Calculated properties

When ZrTiN (space group Pmmn) is calculated with PET-OMAD-S (machine-learned potential), the atomic volume is 14.1 Å³/atom. When CoNiRu2Cu3 (space group Imm2) is calculated with PBEsol, the atomic volume is 11.7 Å³/atom. We ran PBEsol on PtAgO2 (space group P2/m) and found that its atomic volume is 13.4 Å³/atom. We ran PET-OMAD-S (machine-learned potential) on HfB₁₂ (space group Fm-3m) and found that its atomic volume is 7.6 Å³/atom. We ran r²SCAN on La₅IrGa₂ (space group Pbam) and found that its atomic volume is 29.8 Å³/atom. We ran rev-vdW-DF2 on InSb₃S₂Te₄ (space group Pm) and found that its atomic volume is 29.9 Å³/atom. When CaPdAs₂ (space group Cmcm) is calculated with PET-OMat-S (machine-learned potential), the atomic volume is 21.2 Å³/atom. When Au₅Zn₂Al₂ (space group C2/m) is calculated with PET-OMAD-S (machine-learned potential), the atomic volume is 16.4 Å³/atom.